First-principles data

| compound | symmetry | system | theory | distance of the tungsten atom from its nominal lattice position [angstrom] |
|---|---|---|---|---|
| ZnInGaO4 | R3m | W on Zn's site, ordered model, charge +4 | r²SCAN | 0.05 |